First-principles data

With DFT-r2SCAN, we obtain for cubic Li$_{2}$S (No. 224) (remark: doubtful) a hole effective mass m$_{h}$* harmonically averaged over directions of 2.359 m_e. Calculations on tetragonal BiIn$_{2}$Se$_{4}$ (No. 126) with MS2 yield a hole effective mass m$_{h}$* harmonically averaged over directions of 1.499 m_e. Calculations on monoclinic Mg$_{3}$HgS$_{4}$ (No. 6) (pressurized to 4.5 GPa) with DFT-PBE yield a hole effective mass m$_{h}$* harmonically averaged over directions of 0.566 m_e. Calculations on monoclinic Ge$_{2}$SiN$_{4}$ (No. 6) (uniaxial [010] strain of +1%) with DFT (LDA) (remark: doubtful) yield a hole effective mass m$_{h}$* harmonically averaged over directions of 1.251 m_e. Calculations on RbVCrO6 (Imma) with r2SCAN+rVV10 (remark: doubtful) yield a hole effective mass m$_{h}$* harmonically averaged over directions of 0.914 m_e. Calculations on orthorhombic Zr$_{2}$PbBaO$_{6}$ (No. 25) ((001)-plane biaxial strain: +1%) with DFT-PBE (remark: doubtful) yield a hole effective mass m$_{h}$* harmonically averaged over directions of 1.710 m_e. With DFT-PBEsol, we obtain for ScAlO3 (Imma) a hole effective mass m$_{h}$* harmonically averaged over directions of 1.266 m_e and an E − E(I4/mcm) of -112.5 meV atom⁻¹. Calculations on trigonal Au$_{3}$NaSe$_{2}$ (No. 164) with PBEsol+D3(BJ) yield a hole effective mass m$_{h}$* harmonically averaged over directions of 0.321 m_e, a G$_{VRH}$ of 9.66 GPa, a VRH Young's modulus of 26.56 GPa, a stiffness matrix element C11 of 53.82 GPa and a stiffness matrix element C12 of 45.74 GPa. With r2SCAN+rVV10, we obtain for KLiTa2O6 (Pmm2) (remark: doubtful) a hole effective mass m$_{h}$* harmonically averaged over directions of 1.653 m_e. With DFT-PBEsol, we obtain for tetragonal Hf$_{2}$LaNaO$_{6}$ (No. 121) a hole effective mass m$_{h}$* harmonically averaged over directions of 1.138 m_e. With DFT-PBEsol, we obtain for LiLaTi2O6 (I-42m) (at 9 GPa) (remark: doubtful) a hole effective mass m$_{h}$* harmonically averaged over directions of 2.897 m_e. With DFT-r2SCAN, we obtain for monoclinic ZrHfGe$_{2}$O$_{8}$ (No. 12) (remark: doubtful) a hole effective mass m$_{h}$* harmonically averaged over directions of 1.298 m_e. Calculations on GaAl7As4Sb4 (Cm) (+3% biaxial strain in the (100) plane) with optB88-vdW yield a hole effective mass m$_{h}$* harmonically averaged over directions of 0.153 m_e. With RPBE, we obtain for CaSnO3 (R-3) (remark: doubtful) a hole effective mass m$_{h}$* harmonically averaged over directions of 2.496 m_e. Calculations on trigonal Mo$_{4}$SSe$_{7}$ (No. 156) ((0001)-plane biaxial strain: -0.5%) with PBE+D3(BJ) yield a hole effective mass m$_{h}$* harmonically averaged over directions of 1.144 m_e, a strain energy of 0.847 meV atom⁻¹ and a direction-averaged in-plane stress σ$_{ip}$ (positive for tension) of -1.171 GPa. Calculations on monoclinic AlGaSc$_{2}$O$_{6}$ (No. 8) with DFT-PBE (remark: doubtful) yield a hole effective mass m$_{h}$* harmonically averaged over directions of 2.159 m_e.